## FeSbTe [P2₁/c, #14]
r2SCAN meta-GGA results
ε_misfit on InP(001) (best simple lattice match): 7.9 %